{"compound": "otherwise bare Si(001)-(2×1)", "system": "reaction AsHC(CH3)3* → AsH* + H* + CH2C(CH3)2(g) (β-hydride elimination; the group's β H atom goes to a surface Si atom that is two bonds from its site) at the two atoms of one dimer (Si-AsHC(CH3)3 and Si-H), surface cell area 2.36 nm²", "method": "rev-vdW-DF2//r²SCAN+rVV10", "remark": "not checked against measurements; a bare dimer is flat rather than buckled in some state", "barrier height [eV]": 1.63, "ΔE‡_rev (adsorbed products) [eV]": 0.64}
{"compound": "densified amorphous SiO2", "system": "reaction Si-O + HF → Si-F + H-O of one molecule with one Si-O bond, at the bond with the lowest transition state found", "method": "rev-vdW-DF2 on r²SCAN+rVV10 geometries", "remark": "barely checked against measurements; the glass is a bond-switching model; probably about 0.2 eV too low, to judge by coupled cluster on molecules", "ΔE‡ relative to the molecule's lowest minimum beside the bond [eV]": 0.61}